According to r2SCAN, tetragonal Sc2RhPt3Si4 (P-4m2, #115) has a L* of 74, an a* (CIELAB colour) of -1, a CIE 1976 b* coordinate of 1 and a CIELAB chroma of 1.